DFT results

At the r2SCAN+rVV10 with HSE06 band edges level, P42/nmc HfO2 (101) on a R-3m Bi2Te2S (0001) substrate (remark: this method missed its lab check) shows a ΔE_c (HfO2 relative to Bi2Te2S) of 3.55 eV.

At the r2SCAN + spin-orbit coupling level, AlCrHf [Imma, No. 74] shows a MAE per unit volume of 1.11 MJ/m³ and a MAE of 0.35 meV per magnetic atom.

According to HSE06 + spin-orbit coupling, holes in CdO [P63mc] has a Seebeck coefficient S at T = 900 K and doping concentration 1e+18 cm⁻³ of 613 μV K⁻¹, a Seebeck coefficient S at T = 900 K and doping concentration 1e+19 cm⁻³ of 590 μV K⁻¹, a Seebeck coefficient S at T = 900 K and doping concentration 1e+20 cm⁻³ of 395 μV K⁻¹ and a Seebeck coefficient S at T = 900 K and doping concentration 1e+21 cm⁻³ of 207 μV K⁻¹.

According to HSE06, the Gd 3d5/2 XPS peak of hexagonal gadolinium oxide [P-3m1, No. 164] has a VBM-referenced binding energy (BE) of 1179.61 eV.

According to r2SCAN + spin-orbit coupling, CoIn [P6/mmm, No. 191] has a MAE per unit volume of -0.25 MJ/m³ and a MAE of -0.055 meV per magnetic atom.

According to r2SCAN, Au2Ba6PtZn [R3, No. 146] has a platinum electric field gradient (V_zz) of -0.23 ×10²¹ V/m² and a platinum electric field gradient (EFG) asymmetry parameter of 0.00.

At the r2SCAN level, CoIr2La8Ru [P2/m, No. 10] shows an iridium electric field gradient (V_zz) of -11.2 ×10²¹ V/m², an iridium electric field gradient (EFG) asymmetry parameter of 0.96, a size of the Ir NMR quadrupolar coupling C_Q of 221 MHz and a frequency of the uppermost Ir NQR line of 126 MHz.

According to r2SCAN+rVV10, Bi(0001) on Li2SiO3(100) (lithium metasilicate structure) has a separation between the metal and substrate slabs of 2.94 Å.

According to r2SCAN with HSE06 band edges, a RhSi/AlGaN2 (0001) stack (remark: this method failed its lab check) has an E_c − E_F at the interface of 1.43 eV.

At the r2SCAN level, Pd2Pt [I4/mmm, No. 139] shows a palladium electric field gradient (V_zz) of 0.20 ×10²¹ V/m², a size of the Pd NMR quadrupolar coupling C_Q of 3.11 MHz, a frequency of the uppermost Pd NQR line of 0.934 MHz, a platinum electric field gradient (V_zz) of -0.47 ×10²¹ V/m² and a platinum electric field gradient (EFG) asymmetry parameter of 0.00.

At the r2SCAN level, the 193Ir Mössbauer spectrum of MgIrTaO6 [P42nm] shows a Mössbauer quadrupole splitting of iridium of 4.09 mm/s, an iridium electric field gradient (V_zz) of 26.3 ×10²¹ V/m² and an iridium electric field gradient (EFG) asymmetry parameter of 0.23.

According to r2SCAN, CdTi [P4/nmm, No. 129] has an interstitial electron count per f.u. of 0.07.